transition-state theory on r²SCAN+rVV10 (no better than guessing on published processes) gives the initial uptake of HfCl4 with no inhibitor on bare Cu(111) versus methylated amorphous SiO2 (a model of SiOCH), with 2.8 Si-CH3 and 1.4 OH per nm² (partial pressure of the precursor: 10 Pa) (remark: this method missed its lab check on sticking probabilities; first steps on ideal surfaces, not a film's selectivity; one patch of a glass that a learned potential made; the limits are for a further step that takes 1 s or no time; the slab may have a lower form; this approach missed its lab check on selectivity) a lower limit of log10 of the uptake rate on Cu(111) over that on SiOCH (150 °C) of -2.3, a lower limit of log10 of the uptake rate on Cu(111) over that on SiOCH (250 °C) of -4.2, a lower limit of log10 of the uptake rate on Cu(111) over that on SiOCH (350 °C) of -5.4, a upper limit of log10 of the uptake rate on Cu(111) over that on SiOCH (150 °C) of 0.7, a upper limit of log10 of the uptake rate on Cu(111) over that on SiOCH (250 °C) of 1.4 and a upper limit of log10 of the uptake rate on Cu(111) over that on SiOCH (350 °C) of 1.8.
RPBE on r²SCAN geometries gives the recoil ejection of Ru from the surface of bare (0001) face of Ru (kick along the outward normal to the Ru atom, which has 9 Ru-Ru bonds to the surface and is outermost, 0.76 nm² cell at 0 K) (remark: the same calculation in r2SCAN missed its lab check on differences between elements' cohesive energies) a frozen-atom removal energy (to take neutral Ru far away with every atom frozen) of 7.48 eV.